compound  symmetry  case  functional  result
monoclinic ordered Si0.5Ge2.5N4  #6  under uniaxial strain of +1.6% in the [010] direction  PET-OMAD-S (machine-learned potential)  E_strain 3.580 meV/atom; axial stress under uniaxial loading (tensile positive) 5.886 GPa
orthorhombic ordered SnS0.5Se0.5  #25  (001) biaxial strain, ε = -1%  PBE+rVV10L  E_strain 1.714 meV/atom; avg. in-plane stress (+ = tension) -1.043 GPa
tetragonal BaPbSr2Hf4O12  #139  (001) biaxial strain, ε = +0.5%  PET-OMat-S (machine-learned potential)  E_strain 0.803 meV/atom; avg. in-plane stress (+ = tension) 1.771 GPa
AsGaSe2Te  -  sheet, +1.5% biaxial strain in its plane  PBEsol  E_strain 3.096 meV/atom; mean in-plane 2D stress (positive = tensile) 1.362 N/m
SnSi7  R3  -3% biaxial strain in the (11-20) plane  PET-OMat-S (machine-learned potential)  E_strain 15.98 meV/atom; avg. in-plane stress (+ = tension) -4.483 GPa
trigonal ordered Hg0.5Zn0.5Se  #156  biaxially strained by +1% in the (0001) plane, cell otherwise fixed  r2SCAN  E_strain 1.804 meV/atom; avg. in-plane stress (+ = tension) 1.169 GPa
trigonal InGa2N3  #156  (0001) biaxial strain, ε = -2%  PET-OMat-S (machine-learned potential)  E_strain 10.16 meV/atom; avg. in-plane stress (+ = tension) -6.508 GPa
Mo4S7Se  Cm  +1.6% biaxial strain in the (100) plane  PET-OMAD-S+D3(BJ) (machine-learned potential)  E_strain 7.238 meV/atom; avg. in-plane stress (+ = tension) 4.322 GPa
orthorhombic ordered Ta0.2Nb0.8N  #38  biaxially strained by +2.4% in the (010) plane, cell otherwise fixed  MACE-MPA-0 (machine-learned potential)  E_strain 34.24 meV/atom; avg. in-plane stress (+ = tension) 19.35 GPa
β-tridymite SiO2  #194  under uniaxial strain of -2% in the [1-100] direction  PBEsol  E_strain 3.139 meV/atom; axial stress under uniaxial loading (tensile positive) -2.933 GPa
GeSiCSn  P3m1  +2.4% biaxial strain in the (0001) plane  PBE  E_strain 14.15 meV/atom; avg. in-plane stress (+ = tension) 4.727 GPa
InAl5N6  Cm  -1.2% biaxial strain in the (100) plane  r2SCAN  E_strain 3.956 meV/atom; avg. in-plane stress (+ = tension) -4.576 GPa
Cd4TeSSe2  P3m1  +3% biaxial strain in the (0001) plane, other dimensions held  Stillinger-Weber (force field)  E_strain 18.56 meV/atom; avg. in-plane stress (+ = tension) 3.345 GPa
α-NaFeO2-type LiNiO2  -  (0001) biaxial strain, ε = +0.75%  PET-OMat-S (machine-learned potential)  E_strain 0.868 meV/atom; avg. in-plane stress (+ = tension) 2.108 GPa
perovskite LaScO3  -  (001) biaxial strain, ε = -1%  PET-OMat-S (machine-learned potential)  E_strain 2.194 meV/atom; avg. in-plane stress (+ = tension) -2.630 GPa
ScAlO3  C2/m  -0.75% biaxial strain in the (001) plane  LDA  E_strain 1.343 meV/atom; avg. in-plane stress (+ = tension) -2.712 GPa
orthorhombic ordered Si0.5Ge0.125Sn0.375  #35  biaxially strained by +1.6% in the (001) plane, cell otherwise fixed  GFN1-xTB (tight binding)  E_strain 6.262 meV/atom; avg. in-plane stress (+ = tension) 2.397 GPa
tetragonal BaPd2PSb  #99  biaxially strained by +2% in the (001) plane, cell otherwise fixed  MACE-MPA-0 (machine-learned potential)  E_strain 7.208 meV/atom; avg. in-plane stress (+ = tension) 2.320 GPa
trigonal ordered HfS1.75Se0.25  #156  (0001) biaxial strain, ε = -0.75%  MACE-MPA-0+D3(BJ) (machine-learned potential)  E_strain 1.367 meV/atom; avg. in-plane stress (+ = tension) -1.358 GPa
orthorhombic ordered In0.75Ga0.25P0.75As0.25  #25  (001) biaxial strain, ε = -2.4%  PET-OMat-S+D3(BJ) (machine-learned potential)  E_strain 8.175 meV/atom; avg. in-plane stress (+ = tension) -2.276 GPa
Bi2Te3  -  nanosheet, strained +1% along both in-plane axes  PW91  E_strain 1.419 meV/atom; mean in-plane 2D stress (positive = tensile) 0.696 N/m
orthorhombic HfSiO4  #65  +4.5% shear deformation between [010] and [100]  SevenNet-l3i5 (machine-learned potential)  E_strain 4.459 meV/atom; tangential stress 3.076 GPa
InGaAl2S5O  P1  -1.5% biaxial strain in the (001) plane  SevenNet-l3i5 (machine-learned potential)  E_strain 3.450 meV/atom; avg. in-plane stress (+ = tension) -1.911 GPa
monoclinic MnFe3Ni4  #10  (001) biaxial strain, ε = -1.5%  MEAM (force field)  E_strain 5.447 meV/atom; avg. in-plane stress (+ = tension) -5.215 GPa